formula, symmetry, theory, modulus of rigidity [GPa], Young's modulus of elasticity [GPa]
CuZn2AlSe4, I-42m, r2SCAN+rVV10, 30, 80